Calculated properties

compound & symmetry & method & mean atomic volume [Å^3/atom] \\
\hline
Hf3Zr3Zn2O2 & Cm & r2SCAN & 17 \\